r²SCAN+rVV10 gives a single Bi adatom on Zn(0001) a nearest Zn neighbor distance at the minimum-energy binding site of 2.71 Å, a height h at the preferred adsorption site, above the top atom of the clean surface of 2.21 Å, a QTAIM (Bader) charge at the minimum-energy site of -0.16 e and an absolute Hirshfeld spin moment of the adatom at its most stable site of 0.00 μB.
harmonic transition-state theory on optB88-vdW//rev-vdW-DF2 gives the reaction Mo(CH3NCH2)(N(CH3)2)* → Mo(N(CH3)2)* + CH3NCH2* on Mo/Si-terminated tetragonal MoSi2(110) (remark: the same calculation in rev-vdW-DF2 missed its lab check on barriers; the saddle has no imaginary mode on a rigid slab; a much lower path may exist) a log10 k_f(200 °C) in s⁻¹ of -1.9, a log10 k_f(300 °C) in s⁻¹ of 0.8, a log10 k_f(400 °C) in s⁻¹ of 2.7 and a log10 of the reverse rate constant in s⁻¹ at 300 °C, per site at unit coverages of 5.0.
LAK on r²SCAN geometries gives an In atom (bonded to 6 O; 3.99 Å from the defect) at an O vacancy (charge +2; the missing O was bonded to 3 In and 1 Ga; nearest metals In at 2.1 Å, Ga at 2.2 Å, In at 2.3 Å, In at 2.6 Å and Ga at 3.4 Å) in a-InGaO (In:Ga = 1:1) (remark: such values missed their lab check, which had only other elements; a learned potential made the glass) a C_Q (e²qQ/h) of ¹¹⁵In of 280 MHz.
PBEsol on rescaled r²SCAN geometries predicts that a free-standing 1.24 nm thick (100) film of AlNb₃ (space group Pm3̄n) (9 atomic planes, Al/Nb termination top and bottom, 300 K, I ∥ less conductive in-plane <100> axis) (remark: not checked against measurements; functionals differ widely on its moments) has a ballistic conductance divided by width (G_b/W) of 8.49 G₀/nm, a ballistic conductance per unit cross-sectional area of 0.537 ×10¹⁵ S/m², a specific ballistic conductance (G/A) divided by its bulk value of 0.555 and a conductivity relative to bulk at the same constant relaxation time of 0.421.
HSE06 ΔSCF on r²SCAN geometries gives the Rh(Ge) defect in argutite (GeO₂) (charge -1, atom: O with 2 Ge at 1.84 to 1.85 Å and 1 Rh at 1.99 Å, 2.0 Å from the defect) (remark: such values missed their lab check) an O 1s core-level binding energy shift from the defect-free crystal of -0.78 eV.
HSE06 on r²SCAN geometries gives an O atom (bonded to 3 Ga at 1.80 to 2.10 Å) in Ga₂O₃ (amorphous) (non-defective cell, melt-quench realization 6) (remark: such values missed their lab check; a learned potential made the glass) a C_Q (e²qQ/h) of ¹⁷O of 5.11 MHz.
r²SCAN gives Be(Al)-Hᵢ in zinc-blende AlAs (space group F4̄3m) (minimum-energy configuration at every charge state) (remark: not checked against measurements) a lowest eigenvalue of the elastic dipole tensor in charge state 0 (positive for lattice expansion) of -1.7 eV, a middle principal value of the elastic dipole tensor P_ij at q = 0 (positive = expands the crystal) of -1.7 eV and a largest eigenvalue of the defect force-dipole tensor at charge 0 (positive when the defect expands the lattice) of 2.2 eV.
PBE0-D3(BJ)/SMD//B3LYP-D4 predicts that the Si-O bond-breaking step in the wet etch of Si(OSiH₃)(CH₃)₂-OSiH₃ (cluster model of an organosilicate low-k dielectric) by aqueous OH⁻ with N(CH₃)₄⁺ (associative reaction path, 1 M etchant as a preformed complex, 3 added explicit waters) (remark: this method missed its lab check) has a Gibbs free energy of the reactant complex relative to the separated reactants at 25 °C of 27.4 kJ/mol, an activation free energy from the separated reactants to the first transition state (Si–O bond formation) at 25 °C of 64.2 kJ/mol, a free energy ΔG of the reaction intermediate referenced to infinitely separated reactants (adduct, 25 °C) of 43.3 kJ/mol, a Gibbs energy at 25 °C of the second transition state, where the silicon–oxygen bond breaks, referenced to infinitely separated reactants of 53.9 kJ/mol and a G_rel of the product complex (25 °C, reference: infinitely separated reactants) of -7.9 kJ/mol.